Simulation summary

Ta2SbO6F3 (C2) by HSE06 hybrid DFT => calculated bandgap energy 5.4 eV
Ni$_{2}$BiSb (P$\bar{6}$m2) by r2SCAN meta-GGA => net magnetic moment μ 0.0 μB/atom
LuZr2As3 (Fmmm) by r2SCAN meta-GGA => shear elastic modulus 66 GPa, Young's modulus E 166 GPa
ZnBe$_{4}$Se$_{4}$S (P2$_{1}$), (100) slab by r2SCAN+rVV10 => specific surface energy 0.6 J/m²